crystal; space group; case; functional; remark; result
ZnWN2; P63/mmc; Li on Zn's site; hybrid DFT (HSE06); -; "(1-/0) charge transition level above the VBM 0.01 eV; (1-/0) charge transition level below the CBM 0.95 eV"
Y₃GaS (yttrium gallium sulfide); Cmcm; (130) surface plane, YGa-terminated, with 2 Y beneath; r2SCAN+rVV10; -; "Δz of surface Y (positive away from the slab center) -0.26 angstrom; Δz of surface Ga (positive away from the slab center) -0.22 angstrom"
CaCrSi₄O₁₀; P4/ncc; V_O⁰, 8f site at (0.54, 0.46, 0.25), O-rich conditions; r2SCAN+U; -; E_form 5.71 eV
HfO₂ (hafnium oxide); Pca2₁; Si_Hf-Mg_Hf; DFT (r2SCAN); -; (3-/2-) charge transition level above the VBM 4.29 eV
BaZnP₂O₇; P1̄; self-localized hole; DFT (r2SCAN); -; "polaron stabilization energy 0.73 eV; E_t − E_v 2.14 eV; energy cost of the lattice distortion 1.41 eV"
CaGeO₃ perovskite; Pnma; N_O, Wyckoff position 8d at (0.21, 0.54, 0.71); hybrid DFT (HSE06); -; "(0/1+) charge transition level above the VBM 1.35 eV; (0/1+) charge transition level below the CBM 2.53 eV; (1-/0) charge transition level above the VBM 2.21 eV; (1-/0) charge transition level below the CBM 1.67 eV"
Bi₆VO₁₂ (bismuth vanadium oxide); R3̄; (011̄2) surface plane, Bi-terminated, with O beneath; DFT (r2SCAN); -; Δz of surface Bi (positive away from the slab center) -0.11 angstrom
Cu2MgSiS4; Pmn21; interstitial H, in the growth that favours it most; r2SCAN with HSE06 band edges; -; ΔH_f (E_F = E_VBM + E_g/2) 1.81 eV
AgPdF5; Immm; (110) surface, ending in F over AgPdF2; DFT (r2SCAN); -; E_vac − E_F 7.06 eV
Sr₄Zr₃TiO₁₂ (strontium zirconium titanium oxide); P1̄; Zr_Sr, 2i position, fractional coordinates 0.5, 0.98, 0.74; r2SCAN with HSE06 band edges; further charges may be stable; "number of unpaired electrons in the +2 charge state 0.00; number of unpaired electrons in the +1 charge state 1"
cubic Y₂O₃; Ia3̄; Ptᵢ; r2SCAN with HSE06 band edges; further charges may be stable; "zero-phonon line (ZPL) for hole capture at q = +1 2.86 eV; lattice reorganization energy λ (h⁺ capture, initial q = +1) 1.26 eV; mean energy of the phonons coupled to hole capture by a centre of charge +1 53 meV; lower bound on the HR factor for hole capture at charge +1 23.5; crossing-point barrier for nonradiative multiphonon hole capture by the center in charge state +1 0.51 eV; emission peak energy for radiative hole capture in charge state +1 1.60 eV"
Ag3TaTe2Se2; Cmm2; (110) surface, ending in half a plane of Ag over Te, from the bulk band edges; r2SCAN+rVV10; -; ionisation energy 4.41 eV